Simulation summary

formula; space group; case; theory; result
C2 K2 Mg1 O6; R-3m; temperature: 300; Boltzmann equation in PET-MAD (on a structure that the potential relaxed and DFT didn't); "mean lattice thermal conductivity κL at 300 K (BTE, machine learning potential) 2.40 W m-1 K-1; lattice thermal conductivity along the most conductive direction at 300 K from the Boltzmann transport equation with a machine-learned potential 2.70 W m-1 K-1; phonon thermal conductivity κph in the direction where it is lowest, from the Boltzmann equation with an ML potential at 300 K 1.60 W m-1 K-1; κL anisotropy (max/min) at 300 K from the phonon BTE with an ML potential 1.75; mean phonon thermal conductivity κph at 300 K for isotopically pure material (Boltzmann transport, machine-learned force field) 2.40 W m-1 K-1; average phonon linewidth as a percentage of frequency at 300 K from a BTE calculation with a machine learning potential (MLP) 4.3 %"
1T-PtS2; -; -; r2SCAN+rVV10; "hole effective mass in the heaviest direction 0.81 m_0; valence-band DOS effective mass 3.36 m_0; separation ΔE between the top valence band and the next lower band at the hole band edge 1.02 eV; smallest separation ΔE_min to the next band for near-edge hole states 0.92 eV"
In2 Mg1 Se4; Imma; -; r²SCAN; r2SCAN high-frequency relative permittivity 8.08
Al1 H1 S2; Pm; -; r2SCAN+D4; E_f -0.81 eV/atom
SrAlTcO6; F-43m; -; r²SCAN; theoretical band gap Eg 0.76 eV
SbSeBr; Pnma; -; r2SCAN, of the electrons alone; "Δn 0.710; n 2.859"
Ba4 Hg3 Pt1; Im-3m; -; GGA-PBEsol; net magnetization 0.00 Bohr magnetons per atom
Bi2 I1 Te1; R-3m; -; r2SCAN+rVV10; net magnetization 0.00 Bohr magnetons per atom